Calculated properties

Within DFT (PBEsol), Cu in place of Mo at the coincidence heterointerface of tetragonal MoSi2(110) and N-terminated 2H (wurtzite) AlN(000-1) (one solute atom per 0.71 nm², matched at 4:9 surface cells, rotated by 0.1°, AlN strained by -2.8% and -3.1%) (remark: the same calculation in r2SCAN missed its lab check; an idealized interface, with no sites tried inside the AlN; may depend strongly on the coverage; the conductor would break within itself first; the fracture surfaces are metastable) is found to have a Rice-Wang change in the work of separation per solute atom (negative if embrittling) (solute on the MoSi2 fracture surface) of -1.98 eV.

Within r2SCAN+rVV10, the etch step (*N)2SiF2 + HF(g) + H2O(g) → (*N)SiF3 + *NH + H2O(g) (HF breaking the Si-N back bond, with H2O as the proton's relay; once the site has reacted with 1 HF; the site also has a dative bond to *NH2) on β-Si3N4(0001) with 6.0 OH and 6.0 NH per nm² (1.50 nm² cell) (remark: not checked against measurements; other bonds change too; the surface is metastable, as it has a lower form) is found to have a reaction energy (from the separated reactants to the separated products, at the best site found) of -1.81 eV.

Within DFT (r2SCAN), wurtzite-type AlN with beryllium substituted on 12.5% and tin on 12.5% of the cation sites (stress-free, one quasi-random Al36Be6Sn6N48 cell, uniform polarization reversal through the layered hexagonal structure) (remark: not checked against measurements) is found to have a switching barrier of 282.4 meV per formula unit, an energy of the reversed state relative to the start, with the dopants left in place of -2.5 meV per formula unit and a spontaneous polarization (half the charge switched along c) of 132.9 μC/cm².

F on O's site next to Zn on Sn's site in rutile SnO2 (P42/mnm) (in its lowest form at each charge) was studied in DFT (r2SCAN) (remark: not checked against measurements), where its lowest principal value of the elastic dipole (positive if it expands the crystal) (charge -1, Fermi level at the valence band top) equals -0.7 eV, its middle principal value of the elastic dipole (positive if it expands the crystal) (charge -1, Fermi level at the valence band top) equals 0.5 eV and its highest principal value of the elastic dipole (positive if it expands the crystal) (charge -1, Fermi level at the valence band top) equals 4.7 eV.

solid Re(C10H15)(CO)3 (C10H15 has SMILES CC1=C(C)CC(C)=C(C)[CH-]1) (molecular crystal, space group P21/c, 4 formula units per primitive cell, hypothetical packing copied from the Mn analogue) was studied in r2SCAN-D4//rev-vdW-DF2 (remark: the same calculation in rev-vdW-DF2 missed its lab check on differences between like compounds; melting and decomposition are ignored; this method overstates metal-organics' vapor pressures, on average over tenfold), where its log10 of the vapor pressure in Pa (25 °C) equals 0.6, its log10 of the vapor pressure in Pa (75 °C) equals 2.8, its log10 of the vapor pressure in Pa (125 °C) equals 4.4 and its sublimation temperature at a vapor pressure of 1 Torr equals 332 K.

Within DFT (PBEsol), yttrium diffusion along the (10-12)[1-210] symmetric tilt grain boundary in hexagonal close-packed ruthenium (remark: the same calculation in r2SCAN missed its lab check) is found to have a migration barrier of the pair of substitutional Y and a vacancy on Ru sites (along [1-210]) of 2.68 eV and a migration barrier of the pair of substitutional Y and a vacancy on Ru sites (along [10-1-1]) of 4.09 eV.

a Si dangling bond with three Si back-bonds in the near-interface region of Si(001) covered by HfSiO4 (0.5 Å into the Si from interface 2, the lower (001) face of Si against HfSiO4, total charge 0, reaction: Si-F + H2O → Si-OH + HF) was studied in r2SCAN+rVV10 (remark: one path at one site in one model; an end point may not be fully relaxed; not checked against measurements), where its forward barrier equals 0.58 eV, its reverse barrier equals 0.60 eV and its reaction energy (final less initial state) equals -0.02 eV.

Within DFT (r2SCAN), a free-standing 0.67 nm thick (101) film of Os2Al3 (I4/mmm) (11 atomic layers, both faces Al-terminated and cut 0.59 Å above the next Al layer) (remark: not checked against measurements) is found to have an excess energy over the bulk crystal (0 K, surplus atoms referred to Al metal) of 0.470 eV/atom and an excess energy per nominal surface area (0 K, surplus atoms referred to Al metal) of 1.84 J/m².

one H atom on free-standing graphene with a six-atom hole (one ring) whose 6 rim atoms each carry one H was studied in rev-vdW-DF2 on r2SCAN+rVV10 geometries (remark: r2SCAN+rVV10 missed the one such barrier measured; changing places with one of the sheet's atoms may be far easier; changing places with one of the sheet's atoms is probably far easier; partly strain, at r2SCAN+rVV10's lattice constant), where its barrier to pass through the sheet from where it lands equals 2.15 eV, its energy relative to the free atom (at the transition state for passing through) equals 0.11 eV, its energy relative to ½ H2 (at the transition state for passing through) equals 2.53 eV and its energy relative to an adatom on the pristine sheet (at the transition state for passing through) equals 1.06 eV.

Within PBEsol on rescaled r2SCAN geometries, C at a vacancy trap on the Zr sublattice of ZrB2 (P6/mmm, No. 191) (C next to 3 B, host B displaced off the lattice sites, including the vacancy's formation, C taken from diamond, removed Zr referred to the pure element) (remark: not checked against measurements) is found to have a solution energy (without zero-point energy) of 8.50 eV.

the product-side complex on the gas-phase ligand-exchange pathway from Nb(CH3O)5 + Zn(C2H5)2 to Nb(C2H5)(CH3O)4 + Zn(C2H5)(CH3O) (singlet) was studied in r2SCAN-D4//ωB97X-D3(BJ) (remark: not checked against measurements), where its enthalpy at 298 K relative to the separated reactants equals -63.7 kJ/mol.

A nearest-neighbor Mg(C)–H(i) pair in cubic diamond (C) (charge +1, spin 1, about C3v symmetry, nucleus: C with 1 H at 1.01 Å and 3 C at 1.51 Å, 2.94 Å from the atom with the most spin) was studied in DD-PBE0 on HSE06 geometries, where its isotropic ¹³C hyperfine coupling a equals -7.26 MHz, its axial ¹³C hyperfine coupling b (A∥ = a + 2b) equals -0.39 MHz and its net spin on the atom (in its Voronoi cell) equals -0.003 electrons.